r²SCAN+rVV10 run on (101) surface of α-cristobalite SiO2 with 4.9 Q³ silanols/nm², loss peak (mostly the bend of OH bonded to Hf and Si) in the infrared difference spectrum (after less before, reacting groups only, field normal to the surface, 20 cm-1 line width) of the step O-HfBr3* + NH3 → O-HfBr2(NH2)* + HBr (earlier: HfBr4 binds at O-H and loses Br as HBr), 1.6 nm² surface cell (remark: not checked against measurements; the product may have lower forms) finished: integrated IR intensity of a single line as high as the loss peak, per cell = 89 km/mol